Calculated properties

Formula	Symmetry	Case	Method	Calculated energy gap at the surface [eV]
CaY2O4	Pnma	(100) surface, ending in half a plane of Ca over O, O, Y, YO, O, O, YO, Y, O, O, 2 Ca and O	r2SCAN meta-GGA	3.47